Calculations on a rutile TiO2 supercell (16 formula units) containing 1 oxygen vacancy and 2 Al substituting for Ti (lowest arrangement found, (110) film at -1% biaxial strain, space group Fmm2, the ideal rutile cell's axes a ≤ b) with DFT-LDA (remark: the same calculation in PBEsol on the r2SCAN+rVV10 structure missed its lab check; the rutile cell can't hold a distortion that may lower it; for one orientation of the dopants) yield a high-frequency dielectric constant along a of 6.22, a bb component of the electronic dielectric tensor of 6.22 and a cc component of the high-frequency dielectric tensor ε∞ of 7.62. Calculations on rutile TiO2 with 1 Ti replaced by Al and 1 interstitial lithium in a supercell of 16 formula units (lowest in energy of the arrangements tried, relaxed to σij = 0, Cm space group, indexed on the ideal rutile cell with a ≤ b) with DFT-LDA (remark: the same calculation in PBEsol on the r2SCAN+rVV10 structure missed its lab check; the rutile cell can't hold a distortion that may lower it) yield a high-frequency dielectric constant along a of 6.70, a bb component of the electronic dielectric tensor of 6.71 and a cc component of the high-frequency dielectric tensor ε∞ of 8.08. Calculations on a (001)-oriented TiO2/GeO2 superlattice in the rutile structure (1 and 1 cation planes in turn, stress-free, space group Cmmm, the ideal rutile cell's axes a ≤ b) with DFT-LDA (remark: the same calculation in PBEsol on the r2SCAN+rVV10 structure missed its lab check) yield a high-frequency dielectric constant along a of 5.48, a bb component of the electronic dielectric tensor of 5.48 and a cc component of the high-frequency dielectric tensor ε∞ of 6.74. Calculations on perovskite NaTaO3 ((001) film at -2% biaxial strain, space group Pnma, pseudocubic axes a ≤ b) with PBEsol on r2SCAN+rVV10 geometries (remark: this method missed its lab check) yield a high-frequency dielectric constant along a of 5.28, a bb component of the electronic dielectric tensor of 5.28 and a cc component of the high-frequency dielectric tensor ε∞ of 5.31. With DFT (PBEsol), we obtain for perovskite-phase SrHfO3 with 1 aluminum and 1 tantalum co-substituted for hafnium in every 8 formula units (lowest-energy configuration found, zero stress, space group P-1, pseudocubic axes with a ≤ b ≤ c) (remark: the same calculation in PBEsol on the r2SCAN+rVV10 structure missed its lab check) a high-frequency dielectric constant along a of 4.46, a bb component of the electronic dielectric tensor of 4.46 and a cc component of the high-frequency dielectric tensor ε∞ of 4.47. Calculations on a perovskite cell of 8 BaZrO3 units with 1 of its barium atoms replaced by calcium (stress-free, space group Pm, pseudocubic axes a ≤ b ≤ c) with PBEsol on r2SCAN+rVV10 geometries (remark: this method missed its lab check) yield a high-frequency dielectric constant along a of 4.88, a bb component of the electronic dielectric tensor of 4.87 and a cc component of the high-frequency dielectric tensor ε∞ of 4.93. With PBEsol on r2SCAN+rVV10 geometries, we obtain for perovskite SrHfO3 with 1 Ga for Hf and 1 Ta for Hf in 8 formula units (lowest arrangement found, stress-free, space group P-1, pseudocubic axes a ≤ b ≤ c) (remark: this method missed its lab check) a high-frequency dielectric constant along a of 4.50, a bb component of the electronic dielectric tensor of 4.51 and a cc component of the high-frequency dielectric tensor ε∞ of 4.49. With DFT-LDA, we obtain for anatase TiO2 with 1 Sn for Ti in 8 formula units (stress-free, space group P-42m, the ideal anatase cell's axes a ≤ b) (remark: the same calculation in PBEsol on the r2SCAN+rVV10 structure missed its lab check) a high-frequency dielectric constant along a of 6.40, a bb component of the electronic dielectric tensor of 6.40 and a cc component of the high-frequency dielectric tensor ε∞ of 5.93. Calculations on perovskite-type GdScO3 ((001) epilayer with 0% biaxial strain, sp. gr. P21/m, pseudocubic a ≤ b) with DFT-LDA (remark: the same calculation in PBEsol on the r2SCAN+rVV10 structure missed its lab check; functionals give different space groups) yield a high-frequency dielectric constant along a of 4.95, a bb component of the electronic dielectric tensor of 4.68 and a cc component of the high-frequency dielectric tensor ε∞ of 4.95. With DFT (PBEsol), we obtain for anatase TiO2 with 4 In for Ti and 4 Sb for Ti in 8 formula units (lowest arrangement found, stress-free, space group I-4m2, the ideal anatase cell's axes a ≤ b) (remark: the same calculation in PBEsol on the r2SCAN+rVV10 structure missed its lab check) a high-frequency dielectric constant along a of 4.35, a bb component of the electronic dielectric tensor of 4.35 and a cc component of the high-frequency dielectric tensor ε∞ of 4.32. Calculations on an anatase TiO2 supercell of 16 formula units with 2 Ti replaced by Gd and 1 O vacancy (minimum-energy configuration among those examined, symmetry P1, at zero applied stress, ideal anatase axes ordered a ≤ b) with DFT-LDA (remark: the same calculation in PBEsol on the r2SCAN+rVV10 structure missed its lab check; the anatase cell is probably only metastable) yield a high-frequency dielectric constant along a of 5.94, a bb component of the electronic dielectric tensor of 6.17 and a cc component of the high-frequency dielectric tensor ε∞ of 5.57. With DFT (PBEsol), we obtain for anatase TiO2 with 1 Ga for Ti and 1 Cl for O in 16 formula units (lowest arrangement found, stress-free, space group P1, the ideal anatase cell's axes a ≤ b) (remark: the same calculation in PBEsol on the r2SCAN+rVV10 structure missed its lab check) a high-frequency dielectric constant along a of 6.62, a bb component of the electronic dielectric tensor of 6.54 and a cc component of the high-frequency dielectric tensor ε∞ of 6.07. With PBEsol on r2SCAN+rVV10 geometries, we obtain for a rutile TiO2 supercell (16 formula units) containing 1 oxygen vacancy and 2 Al substituting for Ti (most stable configuration found, (100)-oriented film pseudomorphic on RuO2, P1 symmetry, axes of the ideal rutile cell) (remark: this method missed its lab check; the rutile cell can't hold a distortion that may lower it) a high-frequency dielectric constant along a of 6.39, a bb component of the electronic dielectric tensor of 6.33 and a cc component of the high-frequency dielectric tensor ε∞ of 7.11. With DFT (PBEsol), we obtain for perovskite LaInO3 (stress-free, space group Pnma, pseudocubic axes a ≤ b ≤ c) (remark: the same calculation in PBEsol on the r2SCAN+rVV10 structure missed its lab check) a high-frequency dielectric constant along a of 4.84, a bb component of the electronic dielectric tensor of 5.00 and a cc component of the high-frequency dielectric tensor ε∞ of 5.00. With DFT (PBEsol), we obtain for the anatase modification of TiO2 ((001) thin film, +1% in-plane biaxial strain, I41/amd, ideal anatase cell setting with a ≤ b) (remark: the same calculation in PBEsol on the r2SCAN+rVV10 structure missed its lab check) a high-frequency dielectric constant along a of 6.88, a bb component of the electronic dielectric tensor of 6.88 and a cc component of the high-frequency dielectric tensor ε∞ of 6.35. With DFT-LDA, we obtain for a (110)-oriented TiO2/ZrO2 superlattice in the rutile structure (1/3 cation-plane stacking, zero stress, Pm symmetry, ideal rutile axes a ≤ b) (remark: the same calculation in PBEsol on the r2SCAN+rVV10 structure missed its lab check) a high-frequency dielectric constant along a of 5.24, a bb component of the electronic dielectric tensor of 5.24 and a cc component of the high-frequency dielectric tensor ε∞ of 5.82. Calculations on Ruddlesden-Popper Sr4Ti3O10 with 1 Hf for Ti in 2 formula units (stress-free, space group C2/m, the ideal Ruddlesden-Popper cell's axes a ≤ b) with DFT-LDA (remark: the same calculation in PBEsol on the r2SCAN+rVV10 structure missed its lab check) yield a high-frequency dielectric constant along a of 5.46, a bb component of the electronic dielectric tensor of 5.46 and a cc component of the high-frequency dielectric tensor ε∞ of 5.31. With PBEsol on r2SCAN+rVV10 geometries, we obtain for the Ruddlesden-Popper form of Ba3Ti2O7 ((001) film at +2% biaxial strain, space group Fmm2, the ideal Ruddlesden-Popper cell's axes a ≤ b) (remark: this method missed its lab check) a high-frequency dielectric constant along a of 5.15, a bb component of the electronic dielectric tensor of 5.15 and a cc component of the high-frequency dielectric tensor ε∞ of 5.31. Calculations on a perovskite (SrTiO3)_4 cell with Ti occupying 1 of the Sr positions and 1 more left vacant (most favorable arrangement found, cell and ions relaxed, space group P1, referred to pseudo-cubic axes a ≤ b ≤ c) with DFT (PBEsol) (remark: the same calculation in PBEsol on the r2SCAN+rVV10 structure missed its lab check) yield a high-frequency dielectric constant along a of 5.45, a bb component of the electronic dielectric tensor of 5.35 and a cc component of the high-frequency dielectric tensor ε∞ of 4.97. Calculations on perovskite LaGaO3 (stress-free, space group Pnma, pseudocubic axes a ≤ b ≤ c) with PBEsol on r2SCAN+rVV10 geometries (remark: this method missed its lab check) yield a high-frequency dielectric constant along a of 5.03, a bb component of the electronic dielectric tensor of 5.13 and a cc component of the high-frequency dielectric tensor ε∞ of 5.13. Calculations on anatase-phase TiO2 in which cerium replaces 4 of the titanium atoms in 8 formula units (one quasirandom arrangement, vanishing stress tensor, sp. gr. P21, ideal anatase crystal axes labeled so that a ≤ b) with DFT-LDA (remark: the same calculation in PBEsol on the r2SCAN+rVV10 structure missed its lab check; the anatase cell is probably only metastable; the anatase cell is partly reconstructed; one mode may be slightly unstable) yield a high-frequency dielectric constant along a of 6.72, a bb component of the electronic dielectric tensor of 6.72 and a cc component of the high-frequency dielectric tensor ε∞ of 6.91. Calculations on perovskite-type BaZrO3 ((110) epilayer with 0% biaxial strain, sp. gr. P-1, pseudocubic a ≤ b) with DFT (PBEsol) (remark: the same calculation in PBEsol on the r2SCAN+rVV10 structure missed its lab check; its symmetry isn't settled) yield a high-frequency dielectric constant along a of 4.93, a bb component of the electronic dielectric tensor of 4.98 and a cc component of the high-frequency dielectric tensor ε∞ of 4.93. With PBEsol on r2SCAN+rVV10 geometries, we obtain for perovskite KNbO3 ((001) film at 0% biaxial strain, space group R3m, pseudocubic axes a ≤ b) (remark: this method missed its lab check) a high-frequency dielectric constant along a of 5.52, a bb component of the electronic dielectric tensor of 5.52 and a cc component of the high-frequency dielectric tensor ε∞ of 5.50. With DFT-LDA, we obtain for a rutile TiO2 supercell (16 formula units) containing 1 oxygen vacancy and 2 Al substituting for Ti (lowest arrangement found, (101) film clamped to the lattice of IrO2, space group Cm, the ideal rutile cell's axes) (remark: the same calculation in PBEsol on the r2SCAN+rVV10 structure missed its lab check; the rutile cell can't hold a distortion that may lower it; functionals give different space groups; for one orientation of the dopants) a high-frequency dielectric constant along a of 6.40, a bb component of the electronic dielectric tensor of 6.21 and a cc component of the high-frequency dielectric tensor ε∞ of 7.72. Calculations on anatase TiO2 with 2 Lu for Ti and 1 O vacancy in 12 formula units (lowest arrangement found, stress-free, space group P1, the ideal anatase cell's axes a ≤ b) with DFT-LDA (remark: the same calculation in PBEsol on the r2SCAN+rVV10 structure missed its lab check) yield a high-frequency dielectric constant along a of 5.92, a bb component of the electronic dielectric tensor of 5.44 and a cc component of the high-frequency dielectric tensor ε∞ of 5.41. With DFT (PBEsol), we obtain for the Ruddlesden-Popper form of Sr5Ti4O13 ((001) film clamped to the lattice of SrRuO3, space group Cc, the ideal Ruddlesden-Popper cell's axes a ≤ b) (remark: the same calculation in PBEsol on the r2SCAN+rVV10 structure missed its lab check; its symmetry isn't settled) a high-frequency dielectric constant along a of 5.80, a bb component of the electronic dielectric tensor of 5.80 and a cc component of the high-frequency dielectric tensor ε∞ of 5.66. With PBEsol on r2SCAN+rVV10 geometries, we obtain for anatase-phase TiO2 in which silicon replaces 1 of the titanium atoms in 16 formula units (sp. gr. P-4m2, zero applied stress, in the ideal anatase basis with b ≥ a) (remark: this method missed its lab check) a high-frequency dielectric constant along a of 6.65, a bb component of the electronic dielectric tensor of 6.65 and a cc component of the high-frequency dielectric tensor ε∞ of 6.15. With DFT-LDA, we obtain for (Sc, F) co-doped anatase TiO2 (2 Sc_Ti + 2 F_O in 8 f.u.) (minimum-energy configuration among those examined, no residual stress, sp. gr. C2/m, anatase parent-cell axes (a ≤ b)) (remark: the same calculation in PBEsol on the r2SCAN+rVV10 structure missed its lab check) a high-frequency dielectric constant along a of 5.34, a bb component of the electronic dielectric tensor of 5.86 and a cc component of the high-frequency dielectric tensor ε∞ of 4.92. With DFT-LDA, we obtain for perovskite SrTiO3 with 1 V_Ti + 2 V_O per 8 f.u. (most favorable arrangement found, cell and ions relaxed, space group P1, referred to pseudo-cubic axes a ≤ b ≤ c) (remark: the same calculation in PBEsol on the r2SCAN+rVV10 structure missed its lab check) a high-frequency dielectric constant along a of 5.45, a bb component of the electronic dielectric tensor of 5.44 and a cc component of the high-frequency dielectric tensor ε∞ of 5.44. Calculations on the Ruddlesden-Popper form of Sr2TiO4 ((001) film coherently strained by -2% in plane, I4/mmm, undistorted RP cell frame with a ≤ b) with DFT-LDA (remark: the same calculation in PBEsol on the r2SCAN+rVV10 structure missed its lab check) yield a high-frequency dielectric constant along a of 5.21, a bb component of the electronic dielectric tensor of 5.21 and a cc component of the high-frequency dielectric tensor ε∞ of 4.81. Calculations on SrTiO3 (perovskite, 8 f.u.) with Ga-for-Ti substitution (×1) and interstitial H (×1) (most favorable arrangement found, cell and ions relaxed, space group P1, referred to pseudo-cubic axes a ≤ b ≤ c) with DFT (PBEsol) (remark: the same calculation in PBEsol on the r2SCAN+rVV10 structure missed its lab check) yield a high-frequency dielectric constant along a of 5.78, a bb component of the electronic dielectric tensor of 5.59 and a cc component of the high-frequency dielectric tensor ε∞ of 5.87. With PBEsol on r2SCAN+rVV10 geometries, we obtain for perovskite-type SrTiO3 in which lanthanum replaces 1 of the strontium atoms and aluminum replaces 1 of the titanium atoms in 4 formula units ((110) thin film with 0% in-plane biaxial strain, most stable arrangement tested, P1 phase, a ≤ b in pseudocubic notation) (remark: this method missed its lab check; for one orientation of the dopants; its symmetry isn't settled) a high-frequency dielectric constant along a of 5.65, a bb component of the electronic dielectric tensor of 5.76 and a cc component of the high-frequency dielectric tensor ε∞ of 5.74.